First-principles data

When Si₂Al [No. 123] (at the lattice parameters of Ga₂Al) is calculated with WC (remark: doubtful), the mean Fermi speed is 10.94 10⁵ m/s. When VZn [P21/m] (on the lattice of VCu) is calculated with PBEsol (remark: doubtful), the mean Fermi speed is 2.749 10⁵ m/s.